Simulation summary

Compound	System	Method	Remark	Result
4H-silicon carbide	sulfur replacing silicon, 4H polytype, charge -1, spin 1/2, on the quasi-cubic site of Si, about Cs symmetry, nucleus: C with 1 S at 1.87 Å and 3 Si at 1.88 Å, 3.27 Å from the atom with the most spin	DD-PBE0 on HSE06 geometries	rough, as it's sensitive to the k-mesh	isotropic ¹³C hyperfine coupling a 53.7 MHz; axial ¹³C hyperfine coupling b (A∥ = a + 2b) 12.1 MHz
diamond (carbon)	pair made of substitutional tin and substitutional magnesium, charge -1, spin 1/2, about C1 symmetry, nucleus: C with 4 C at 1.51 to 1.55 Å, 2.26 Å from the atom with the most spin	PBEsol on HSE06 geometries	-	isotropic ¹³C hyperfine coupling a 28.7 MHz; axial ¹³C hyperfine coupling b (A∥ = a + 2b) 1.57 MHz; net spin on the atom (in its Voronoi cell) 0.020 electrons